Relaxed structures from a DFT study of an O vacancy near the interface of SiO2 on Ge(001)

They can include metastable forms and reference structures, such as a clean host or a free molecule. Learned potentials proposed many of the starting structures, and made any amorphous part.

A periodic cell (Ge96H4O70Si30, charge +2), relaxed in r2SCAN:
200
Lattice="11.3532 0 0 0 11.3532 0 -0.0758 -0.4005 28.642" pbc="T T T"
O 0.004 5.69 0.325
O 5.658 11.245 0.344
Ge 9.825 10.107 0.699
Ge 6.96 6.862 0.804
Ge 10.296 4.377 0.87
Ge 4.527 10.062 1.034
Ge 6.703 1.111 1.107
Ge 2.008 1.843 1.114
Ge 3.652 3.684 1.055
Ge 1.153 6.783 1.123
Ge 8.457 5.464 2.159
Ge 11.197 8.562 2.167
Ge 0.064 2.742 2.3
Ge 5.672 8.349 2.303
Ge 8.452 11.278 2.323
Ge 5.466 2.739 2.386
Ge 2.721 5.47 2.425
Ge 2.872 11.292 2.374
Ge 9.833 7.018 3.595
Ge 9.916 1.343 3.683
Ge 7.042 4.12 3.67
Ge 4.207 6.944 3.703
Ge 1.348 9.84 3.653
Ge 7.101 9.77 3.741
Ge 4.232 1.269 3.894
Ge 1.334 4.12 3.883
Ge 8.467 2.724 5.109
Ge 5.649 5.548 5.119
Ge 11.237 5.617 5.122
Ge 2.762 8.392 5.081
Ge 8.49 8.356 5.147
Ge 11.312 11.248 5.112
Ge 2.781 2.695 5.248
Ge 5.676 11.18 5.194
Ge 9.849 4.173 6.541
Ge 1.353 6.99 6.545
Ge 4.182 9.78 6.545
Ge 9.908 9.804 6.541
Ge 1.343 1.279 6.598
Ge 7.087 1.286 6.567
Ge 4.236 4.139 6.578
Ge 7.043 6.962 6.556
Ge 11.281 2.745 7.95
Ge 5.646 2.702 7.983
Ge 2.785 5.559 7.959
Ge 8.446 5.555 7.988
Ge 5.609 8.369 7.951
Ge 11.31 8.401 7.99
Ge 2.774 11.206 7.976
Ge 8.489 11.212 7.97
Ge 4.205 1.268 9.383
Ge 9.891 1.312 9.363
Ge 1.369 4.13 9.385
Ge 7.053 4.127 9.409
Ge 4.206 6.966 9.385
Ge 9.876 6.969 9.405
Ge 1.365 9.816 9.421
Ge 7.029 9.791 9.362
Ge 11.293 -0.077 10.799
Ge 2.786 2.686 10.799
Ge 8.475 2.688 10.797
Ge 5.618 5.543 10.802
Ge 11.307 5.543 10.812
Ge 2.806 8.393 10.798
Ge 8.433 8.395 10.806
Ge 5.616 11.193 10.796
Ge 7.049 1.254 12.19
Ge 4.222 4.095 12.203
Ge 9.905 4.078 12.22
Ge 1.388 6.99 12.193
Ge 7.015 6.969 12.239
Ge 9.827 9.883 12.181
Ge 1.368 1.29 12.262
Ge 4.208 9.789 12.257
Ge 11.3 8.498 13.502
Ge 5.663 2.656 13.603
Ge 2.811 5.528 13.579
Ge 8.454 5.499 13.573
Ge 2.768 -0.16 13.678
Ge 8.402 -0.123 13.695
Ge 11.305 2.685 13.713
Ge 5.59 8.363 13.713
Ge 9.924 6.988 14.809
Ge 4.197 1.291 15.041
Ge 7.083 4.059 15.025
Ge 9.842 1.268 15.147
Ge 1.356 4.214 15.06
Ge 4.146 6.929 15.11
Ge 1.361 9.761 15.104
Ge 6.988 9.784 15.158
Ge 0.4 6.188 16.173
Ge 3.052 3.013 16.315
Ge 2.244 7.852 16.337
Ge 8.714 8.454 16.288
Ge 5.47 5.271 16.363
Ge 5.52 -0.119 16.527
Ge 8.796 3.039 16.454
Ge 11.013 10.91 16.474
H 9.868 4.109 16.659
O 10.006 9.507 16.868
O 4.247 4.146 17.005
O 6.614 0.871 17.526
O 2.406 2.327 17.844
O 6.436 5.669 17.826
O 10.921 6.072 17.762
O 8.249 7.657 17.805
H 2.5 8.158 17.812
O 4.498 10.422 17.784
O 5.661 8.101 18.049
O 11.216 0.049 18.204
O 8.387 2.65 18.163
Si 6.886 7.095 18.433
Si 7.09 1.867 18.694
O 1.401 4.595 18.796
Si 5.068 9.358 18.855
Si 2.194 3.238 19.142
O 5.938 2.883 19.163
Si 0.205 5.614 19.157
O 8.895 10.394 19.255
Si 10.485 10.71 19.454
O 6.275 9.998 19.724
O 3.556 3.67 19.891
O 3.988 8.823 19.927
O 11.112 9.296 19.89
O 0.822 6.889 19.953
O 7.403 1.01 20.06
O 10.431 4.904 20.069
O 7.099 7.093 20.069
Si 7.598 10.772 20.096
O 1.392 2.421 20.305
Si 5.1 3.646 20.269
O 5.546 5.156 20.521
O 10.586 0.342 20.764
Si 0.488 8.216 20.796
Si 6.801 5.925 21.15
O 9.435 2.724 21.189
O 8.067 4.934 21.244
Si 9.553 4.345 21.278
Si 3.375 8.351 21.326
O 1.853 8.878 21.386
O 3.336 6.733 21.494
O 7.851 10.359 21.703
Si 10.303 1.524 21.797
Si 1.491 2.888 21.849
O 5.213 2.962 21.772
O 1.586 4.529 21.861
O 10.986 7.77 22.114
O 0.241 2.13 22.549
Si 2.574 5.683 22.474
O 4.229 9.042 22.549
O 2.8 2.379 22.661
O 10.288 4.667 22.691
O 6.406 6.404 22.666
Si 4.122 3.265 22.919
O 9.406 0.791 23.029
Si 8.41 10.944 23.029
O 3.753 4.808 23.196
O 1.682 6.596 23.466
O 4.888 0.094 23.6
Si 0.294 7.441 23.568
Si 4.305 9.893 23.897
O 8.281 5.346 24.109
Si 9.874 5.173 24.164
Si 7.014 6.313 24.172
O 4.793 2.685 24.311
O 0.568 8.875 24.256
O 10.601 6.589 24.446
O 7.824 10.407 24.367
O 7.507 7.818 24.541
O 2.874 10.191 24.541
Si 5.215 1.225 24.634
O 5.426 9.356 24.937
Si 7.015 9.188 25.199
Si 1.599 9.514 25.314
O 10.206 4.125 25.35
O 6.1 5.736 25.397
O 6.101 0.965 25.888
O 8.31 2.406 26.03
O 2.227 8.346 26.225
O 0.808 10.621 26.181
Si 9.223 3.674 26.562
H 9.664 8.076 26.606
O 7.487 9.336 26.718
Si 6.942 2.085 26.834
O 6.012 3.417 26.788
Si 6.529 4.977 26.8
O 8.157 4.877 26.882
Si 8.659 8.542 27.591
Si 2.453 8.368 27.834
Si 0.792 10.868 27.804
O 9.96 3.232 27.908
O 1.662 0.847 28.072
O 5.933 5.691 28.117
O 3.953 8.855 28.162
O 7.255 1.482 28.254
H 3.919 3.621 28.253
O 2.093 6.921 28.405
O 8.029 7.321 28.399
O 1.445 9.507 28.444
O 10.703 -0.346 28.508

A periodic cell (Ge96H4O70Si30, charge +2), relaxed in r2SCAN:
200
Lattice="11.3532 0 0 0 11.3532 0 -0.0758 -0.4005 28.642" pbc="T T T"
O 8.11 7.876 0.014
O 11.33 5.669 0.357
O 5.625 11.203 0.363
Ge 9.864 10.107 0.56
Ge 6.914 6.852 0.795
Ge 10.26 4.354 0.858
Ge 6.693 1.11 0.994
Ge 3.671 3.686 1.016
Ge 4.515 10.019 1.047
Ge 2.016 1.84 1.062
Ge 1.14 6.781 1.089
Ge 11.175 8.571 2.125
Ge 8.43 5.461 2.158
Ge 8.461 11.257 2.216
Ge 0.059 2.719 2.279
Ge 5.659 8.317 2.341
Ge 5.47 2.718 2.356
Ge 2.724 5.463 2.394
Ge 2.848 11.283 2.359
Ge 9.89 1.316 3.626
Ge 7.025 4.107 3.647
Ge 9.82 7.025 3.553
Ge 1.325 9.827 3.623
Ge 4.179 6.932 3.705
Ge 7.111 9.781 3.684
Ge 1.323 4.119 3.839
Ge 4.22 1.263 3.855
Ge 8.459 2.709 5.089
Ge 5.63 5.53 5.121
Ge 11.22 5.619 5.102
Ge 2.739 8.392 5.083
Ge 8.485 8.364 5.133
Ge 11.294 11.244 5.096
Ge 2.772 2.698 5.232
Ge 5.675 11.176 5.171
Ge 7.071 1.285 6.543
Ge 9.839 4.167 6.512
Ge 1.331 6.987 6.529
Ge 7.035 6.963 6.527
Ge 4.178 9.78 6.521
Ge 9.895 9.806 6.525
Ge 1.331 1.279 6.569
Ge 4.217 4.133 6.57
Ge 11.269 2.745 7.95
Ge 5.634 2.697 7.987
Ge 2.767 5.561 7.964
Ge 8.438 5.554 7.984
Ge 5.602 8.371 7.953
Ge 11.295 8.401 7.996
Ge 2.769 11.208 7.973
Ge 8.473 11.216 7.973
Ge 4.191 1.274 9.381
Ge 9.876 1.314 9.356
Ge 1.355 4.132 9.381
Ge 7.039 4.129 9.399
Ge 4.195 6.967 9.374
Ge 9.859 6.974 9.399
Ge 1.352 9.822 9.408
Ge 7.013 9.801 9.359
Ge 5.603 -0.149 10.827
Ge 11.28 -0.073 10.813
Ge 2.768 2.689 10.82
Ge 8.461 2.692 10.812
Ge 5.605 5.545 10.815
Ge 11.297 5.551 10.827
Ge 2.796 8.398 10.803
Ge 8.422 8.409 10.82
Ge 7.046 1.26 12.215
Ge 4.209 4.097 12.211
Ge 9.893 4.084 12.219
Ge 1.382 7 12.197
Ge 6.995 6.989 12.232
Ge 9.814 9.897 12.195
Ge 1.348 1.293 12.277
Ge 4.176 9.803 12.262
Ge 11.303 8.523 13.532
Ge 5.642 2.66 13.645
Ge 2.796 5.531 13.605
Ge 8.445 5.524 13.573
Ge 2.736 -0.157 13.722
Ge 11.274 2.683 13.742
Ge 5.574 8.387 13.72
Ge 8.402 -0.119 13.755
Ge 9.938 6.995 14.798
Ge 7.079 4.093 15.011
Ge 4.184 1.273 15.068
Ge 1.329 4.212 15.063
Ge 4.123 6.968 15.099
Ge 9.833 1.281 15.211
Ge 1.318 9.787 15.176
Ge 6.97 9.777 15.179
Ge 0.393 6.191 16.207
Ge 3.009 2.99 16.34
Ge 5.464 5.325 16.349
Ge 8.704 8.426 16.304
Ge 2.243 7.871 16.38
Ge 8.792 3.108 16.456
Ge 5.532 -0.111 16.575
H 9.878 4.171 16.603
Ge 10.971 10.928 16.634
O 4.188 4.21 16.833
O 9.918 9.542 16.895
O 6.667 0.975 17.384
O 10.871 6.061 17.739
O 8.318 7.508 17.747
O 6.355 5.707 17.833
H 2.554 8.167 17.842
O 4.566 10.443 17.843
O 2.389 2.328 17.862
O 8.332 2.785 18.132
O 5.841 8.211 18.101
O 11.184 0.007 18.34
Si 6.946 7.079 18.475
Si 7.012 1.981 18.616
O 1.066 4.373 18.84
O 5.798 2.995 18.895
Si 5.169 9.407 18.956
Si 2.171 3.255 19.181
Si 0.104 5.616 19.182
O 3.506 4.079 19.529
O 8.863 10.54 19.46
Si 10.466 10.71 19.662
O 0.877 6.888 19.824
O 6.292 10.117 19.843
O 4.065 8.76 19.918
O 7.282 1.19 19.989
O 11.036 9.232 19.966
Si 4.984 3.76 20.051
O 10.263 5.146 20.137
O 7.242 6.992 20.076
Si 7.557 10.982 20.301
O 1.764 2.334 20.445
O 5.582 5.169 20.498
Si 0.541 8.158 20.781
O 10.725 0.32 20.935
O 9.673 2.723 21.078
Si 6.853 5.853 21.18
Si 9.566 4.316 21.322
O 8.021 4.755 21.34
Si 3.429 8.344 21.344
O 1.903 8.87 21.293
O 4.919 2.862 21.389
O 3.381 6.725 21.506
Si 10.373 1.534 21.938
O 1.726 4.48 21.898
O 7.744 10.795 21.882
Si 1.67 2.83 21.997
O 11.158 7.578 22.106
Si 2.732 5.626 22.517
O 4.247 9.055 22.546
O 0.359 2.137 22.617
O 10.302 4.612 22.738
O 6.465 6.4 22.662
O 2.909 2.386 22.936
Si 4.318 3.191 22.86
O 9.395 1.035 23.135
O 3.969 4.763 23.136
Si 7.992 0.23 23.286
O 4.929 0.15 23.433
O 1.84 6.503 23.553
Si 0.445 7.349 23.584
Si 4.406 10.027 23.833
O 5.445 2.689 23.887
Si 6.016 1.177 24.087
Si 9.923 5.166 24.203
O 8.337 5.383 24.167
Si 7.068 6.356 24.173
O 0.702 8.81 24.215
O 8.053 10.411 24.426
O 10.73 6.536 24.478
O 7.569 7.842 24.523
O 2.961 10.214 24.522
O 5.534 9.436 24.851
Si 7.127 9.274 25.107
Si 1.711 9.511 25.245
O 10.216 4.142 25.427
O 6.132 5.787 25.394
O 6.089 1.014 25.725
O 8.262 2.462 26.022
O 0.867 10.576 26.146
O 2.318 8.353 26.208
Si 9.176 3.687 26.575
H 9.585 7.798 26.628
Si 6.827 2.073 26.693
O 7.486 9.259 26.704
O 5.966 3.464 26.788
Si 6.516 4.995 26.769
O 8.145 4.911 26.959
Si 8.629 8.464 27.534
Si 0.858 10.853 27.74
Si 2.474 8.339 27.802
O 9.902 3.203 27.936
O 1.709 0.846 28.039
O 5.919 5.756 28.088
O 7.146 1.493 28.16
H 3.957 3.635 28.225
O 3.98 8.719 28.242
O 2.024 6.898 28.348
O 1.512 9.512 28.436
O 10.788 -0.33 28.497

A periodic cell (Ge96H4O70Si30, charge +1, net moment 1 μB), relaxed in r2SCAN:
200
Lattice="11.3532 0 0 0 11.3532 0 -0.0758 -0.4005 28.642" pbc="T T T"
O 0.002 5.701 0.345
O 5.671 11.243 0.343
Ge 9.836 10.121 0.653
Ge 6.96 6.85 0.812
Ge 10.293 4.38 0.869
Ge 3.656 3.692 1.046
Ge 4.538 10.066 1.026
Ge 6.72 1.134 1.057
Ge 2.012 1.847 1.097
Ge 1.155 6.793 1.135
Ge 8.452 5.454 2.165
Ge 11.19 8.578 2.152
Ge 0.068 2.745 2.292
Ge 5.673 8.349 2.299
Ge 8.456 11.289 2.286
Ge 5.471 2.735 2.368
Ge 2.722 5.47 2.426
Ge 2.876 11.295 2.361
Ge 9.831 7.024 3.583
Ge 1.347 9.845 3.642
Ge 9.915 1.341 3.668
Ge 7.036 4.113 3.669
Ge 4.206 6.949 3.701
Ge 7.109 9.78 3.719
Ge 4.234 1.274 3.881
Ge 1.334 4.12 3.88
Ge 8.466 2.721 5.103
Ge 5.647 5.55 5.115
Ge 11.234 5.622 5.113
Ge 2.758 8.397 5.075
Ge 8.489 8.364 5.135
Ge 11.311 11.252 5.103
Ge 2.782 2.696 5.241
Ge 5.679 11.183 5.179
Ge 9.844 4.177 6.532
Ge 1.348 6.994 6.539
Ge 7.042 6.97 6.548
Ge 4.181 9.787 6.535
Ge 9.905 9.809 6.535
Ge 1.34 1.284 6.593
Ge 7.083 1.287 6.561
Ge 4.231 4.143 6.574
Ge 11.277 2.751 7.945
Ge 5.604 8.375 7.945
Ge 5.642 2.705 7.978
Ge 2.779 5.564 7.955
Ge 8.442 5.56 7.982
Ge 11.305 8.406 7.985
Ge 2.771 11.21 7.971
Ge 8.485 11.216 7.966
Ge 4.199 1.274 9.381
Ge 9.885 1.318 9.358
Ge 1.362 4.138 9.384
Ge 7.048 4.131 9.405
Ge 4.2 6.972 9.38
Ge 9.87 6.975 9.402
Ge 1.359 9.821 9.417
Ge 7.021 9.798 9.361
Ge 11.286 -0.071 10.796
Ge 2.776 2.69 10.798
Ge 8.467 2.692 10.795
Ge 5.611 5.547 10.798
Ge 11.3 5.551 10.814
Ge 2.799 8.399 10.795
Ge 8.427 8.403 10.803
Ge 5.607 11.2 10.799
Ge 7.043 1.259 12.195
Ge 4.212 4.101 12.2
Ge 9.895 4.083 12.219
Ge 1.381 7 12.196
Ge 7.006 6.979 12.232
Ge 9.819 9.892 12.183
Ge 1.358 1.295 12.264
Ge 4.193 9.798 12.259
Ge 11.295 8.515 13.508
Ge 5.651 2.663 13.603
Ge 2.8 5.531 13.579
Ge 8.445 5.512 13.566
Ge 2.75 -0.155 13.69
Ge 8.394 -0.12 13.705
Ge 11.292 2.688 13.716
Ge 5.578 8.37 13.707
Ge 9.922 6.997 14.802
Ge 4.188 1.294 15.044
Ge 7.066 4.08 15.014
Ge 1.345 4.215 15.061
Ge 4.131 6.942 15.102
Ge 1.333 9.781 15.135
Ge 9.83 1.277 15.16
Ge 6.973 9.78 15.162
Ge 0.392 6.192 16.172
Ge 3.034 3.009 16.32
Ge 2.233 7.861 16.339
Ge 8.701 8.445 16.287
Ge 8.779 3.066 16.438
Ge 5.452 5.29 16.358
Ge 5.511 -0.117 16.53
Ge 10.976 10.925 16.53
H 9.854 4.137 16.628
O 9.959 9.524 16.886
O 4.222 4.165 16.975
O 6.626 0.888 17.485
O 2.4 2.316 17.845
O 6.4 5.686 17.823
O 10.912 6.079 17.753
O 8.27 7.604 17.784
H 2.505 8.152 17.812
O 4.494 10.429 17.787
O 5.721 8.154 18.038
O 8.358 2.696 18.139
O 11.137 0.051 18.262
Si 6.895 7.097 18.437
Si 7.067 1.894 18.666
O 1.346 4.553 18.767
Si 5.07 9.37 18.868
O 5.891 2.891 19.106
Si 2.183 3.231 19.149
Si 0.199 5.617 19.151
O 8.862 10.348 19.379
Si 10.452 10.687 19.534
O 3.545 3.733 19.836
O 6.231 10.05 19.763
O 0.858 6.89 19.91
O 3.984 8.766 19.888
O 11.126 9.279 19.91
O 7.404 1.052 20.024
O 10.416 4.949 20.074
O 7.114 7.083 20.066
Si 7.553 10.817 20.165
O 1.422 2.402 20.324
Si 5.081 3.65 20.25
O 5.562 5.152 20.5
O 10.575 0.31 20.843
Si 0.525 8.193 20.799
O 9.479 2.72 21.151
O 8.071 4.914 21.241
Si 6.809 5.911 21.15
Si 9.562 4.339 21.278
Si 3.41 8.335 21.329
O 1.884 8.862 21.381
O 3.357 6.717 21.506
O 5.198 2.93 21.709
Si 10.301 1.529 21.841
O 7.729 10.495 21.79
Si 1.527 2.868 21.877
O 1.607 4.512 21.867
O 11.037 7.702 22.105
Si 2.623 5.644 22.49
O 4.294 9.053 22.494
O 0.257 2.124 22.567
O 2.83 2.356 22.675
O 10.293 4.636 22.694
O 6.424 6.399 22.66
Si 4.196 3.195 22.955
Si 8.298 -0.283 23.12
O 9.356 0.868 23.074
O 3.804 4.761 23.175
O 1.725 6.557 23.487
Si 0.33 7.393 23.572
O 4.935 0.084 23.654
Si 4.356 9.921 23.854
O 8.294 5.333 24.106
Si 9.884 5.147 24.168
Si 7.037 6.315 24.168
O 4.901 2.643 24.285
O 0.56 8.826 24.272
O 10.629 6.55 24.446
O 7.857 10.401 24.449
O 7.551 7.815 24.523
O 2.876 10.081 24.459
Si 4.811 1.151 24.921
O 5.426 9.272 24.909
Si 7.005 9.165 25.198
Si 1.629 9.475 25.285
O 10.218 4.111 25.362
O 6.124 5.753 25.399
O 6.118 0.964 25.876
O 8.323 2.415 26.034
O 2.233 8.318 26.234
O 0.858 10.601 26.16
Si 9.221 3.67 26.567
H 9.648 8.003 26.607
O 7.448 9.242 26.741
Si 6.919 2.056 26.774
O 6.03 3.431 26.814
Si 6.547 4.976 26.791
O 8.18 4.896 26.894
Si 8.657 8.503 27.587
Si 2.466 8.362 27.833
Si 0.822 10.863 27.773
O 9.974 3.239 27.915
O 1.674 0.85 28.063
O 5.955 5.732 28.097
O 7.276 1.514 28.238
O 3.967 8.842 28.168
H 3.93 3.642 28.25
O 2.108 6.922 28.429
O 1.466 9.511 28.446
O 10.729 -0.342 28.476
O 8.102 7.335 28.524

A periodic cell (Ge96H4O70Si30, charge +1, net moment 1 μB), relaxed in r2SCAN:
200
Lattice="11.3532 0 0 0 11.3532 0 -0.0758 -0.4005 28.642" pbc="T T T"
O 11.322 5.669 0.359
O 5.623 11.2 0.368
Ge 9.85 10.101 0.59
Ge 6.914 6.847 0.803
Ge 10.254 4.353 0.87
Ge 6.683 1.11 1.01
Ge 3.655 3.678 1.032
Ge 2.004 1.833 1.078
Ge 1.131 6.776 1.105
Ge 4.509 10.02 1.06
Ge 11.171 8.565 2.135
Ge 8.422 5.453 2.161
Ge 8.449 11.263 2.23
Ge 0.052 2.72 2.285
Ge 5.655 8.318 2.339
Ge 5.46 2.713 2.364
Ge 2.711 5.459 2.405
Ge 2.845 11.279 2.366
Ge 9.886 1.315 3.641
Ge 9.812 7.017 3.566
Ge 1.321 9.825 3.636
Ge 7.017 4.102 3.658
Ge 4.177 6.928 3.71
Ge 7.105 9.778 3.699
Ge 4.213 1.259 3.87
Ge 1.317 4.112 3.857
Ge 8.451 2.706 5.093
Ge 5.625 5.529 5.123
Ge 11.214 5.613 5.106
Ge 2.735 8.386 5.084
Ge 8.477 8.36 5.134
Ge 11.287 11.239 5.1
Ge 2.765 2.691 5.238
Ge 5.667 11.172 5.175
Ge 9.83 4.164 6.521
Ge 1.326 6.982 6.536
Ge 7.027 6.96 6.536
Ge 4.17 9.776 6.53
Ge 9.888 9.8 6.534
Ge 1.322 1.274 6.58
Ge 7.065 1.28 6.552
Ge 4.211 4.129 6.576
Ge 11.261 2.741 7.949
Ge 5.627 2.694 7.985
Ge 2.761 5.555 7.963
Ge 8.429 5.55 7.983
Ge 5.594 8.367 7.952
Ge 11.288 8.396 7.994
Ge 2.759 11.203 7.973
Ge 8.467 11.211 7.972
Ge 4.184 1.268 9.384
Ge 9.868 1.31 9.36
Ge 1.347 4.128 9.385
Ge 7.032 4.124 9.403
Ge 4.187 6.963 9.378
Ge 9.852 6.968 9.403
Ge 1.345 9.815 9.414
Ge 7.005 9.796 9.363
Ge 11.273 -0.077 10.807
Ge 2.761 2.683 10.814
Ge 8.451 2.685 10.807
Ge 5.597 5.54 10.81
Ge 11.288 5.545 10.823
Ge 2.789 8.393 10.8
Ge 8.415 8.404 10.813
Ge 5.595 11.2 10.819
Ge 7.036 1.254 12.216
Ge 4.2 4.092 12.21
Ge 9.882 4.077 12.22
Ge 1.373 6.995 12.198
Ge 6.99 6.983 12.231
Ge 9.807 9.891 12.193
Ge 1.34 1.288 12.276
Ge 4.17 9.799 12.262
Ge 11.295 8.518 13.521
Ge 5.634 2.657 13.634
Ge 2.787 5.525 13.596
Ge 8.438 5.52 13.565
Ge 2.728 -0.163 13.713
Ge 8.392 -0.127 13.743
Ge 11.266 2.676 13.734
Ge 5.566 8.381 13.709
Ge 9.93 6.993 14.796
Ge 7.067 4.092 15.007
Ge 4.175 1.269 15.064
Ge 1.322 4.203 15.061
Ge 4.117 6.96 15.093
Ge 9.825 1.269 15.205
Ge 1.307 9.781 15.17
Ge 6.963 9.767 15.177
Ge 0.386 6.183 16.193
Ge 3.002 2.986 16.328
Ge 5.452 5.319 16.341
Ge 8.696 8.42 16.295
Ge 8.781 3.098 16.437
Ge 2.232 7.861 16.365
Ge 5.524 -0.118 16.561
H 9.868 4.16 16.588
Ge 10.961 10.916 16.62
O 4.176 4.205 16.839
O 9.909 9.531 16.907
O 6.658 0.963 17.386
O 10.873 6.061 17.738
O 8.304 7.498 17.741
O 6.333 5.703 17.836
H 2.539 8.155 17.829
O 4.558 10.444 17.843
O 2.384 2.326 17.859
O 8.325 2.781 18.121
O 5.83 8.209 18.106
O 11.178 -0.004 18.334
Si 6.934 7.072 18.469
Si 7.009 1.976 18.607
O 5.795 2.989 18.896
O 1.059 4.367 18.851
Si 5.16 9.41 18.952
Si 2.168 3.251 19.175
Si 0.1 5.616 19.178
O 3.501 4.075 19.534
O 8.856 10.531 19.462
Si 10.46 10.704 19.653
O 0.874 6.884 19.831
O 6.282 10.119 19.844
O 4.06 8.765 19.924
O 7.283 1.19 19.984
Si 4.981 3.753 20.05
O 11.029 9.229 19.975
O 10.257 5.154 20.138
O 7.231 6.986 20.073
Si 7.55 10.981 20.297
O 1.764 2.328 20.443
O 5.577 5.158 20.51
Si 0.536 8.154 20.785
O 10.716 0.318 20.927
O 9.671 2.726 21.072
Si 6.848 5.851 21.181
Si 9.564 4.318 21.32
O 8.018 4.755 21.344
Si 3.425 8.343 21.346
O 1.898 8.866 21.3
O 4.913 2.851 21.387
O 3.378 6.723 21.507
Si 10.366 1.532 21.93
O 1.721 4.475 21.899
O 7.734 10.796 21.879
Si 1.665 2.825 21.993
O 11.155 7.574 22.113
Si 2.729 5.621 22.515
O 0.354 2.131 22.611
O 4.239 9.049 22.554
O 10.299 4.607 22.739
O 6.464 6.4 22.665
O 2.903 2.381 22.935
Si 4.313 3.183 22.857
O 9.386 1.035 23.128
O 3.966 4.756 23.132
Si 7.985 0.228 23.283
O 4.922 0.143 23.442
O 1.84 6.496 23.553
Si 0.445 7.342 23.589
Si 4.403 10.018 23.844
O 5.438 2.682 23.887
Si 6.011 1.172 24.093
Si 9.92 5.158 24.206
O 8.336 5.382 24.165
Si 7.066 6.354 24.177
O 0.702 8.802 24.223
O 8.05 10.408 24.421
O 10.732 6.525 24.482
O 7.571 7.839 24.527
O 2.959 10.202 24.538
O 5.536 9.43 24.856
Si 7.13 9.271 25.114
Si 1.707 9.501 25.261
O 10.21 4.13 25.426
O 6.13 5.785 25.396
O 6.087 1.01 25.728
O 8.26 2.45 26.029
O 2.307 8.341 26.221
O 0.862 10.569 26.155
Si 9.174 3.677 26.583
H 9.608 7.838 26.63
Si 6.824 2.067 26.702
O 7.492 9.264 26.707
O 5.963 3.459 26.78
Si 6.513 4.991 26.775
O 8.141 4.903 26.953
Si 8.635 8.47 27.546
Si 2.467 8.333 27.818
Si 0.843 10.845 27.754
O 9.901 3.201 27.942
O 1.694 0.837 28.051
O 5.914 5.744 28.094
O 7.135 1.491 28.169
H 3.942 3.626 28.241
O 3.97 8.729 28.245
O 2.028 6.891 28.366
O 1.495 9.501 28.444
O 10.768 -0.342 28.497
O 8.036 7.434 28.617
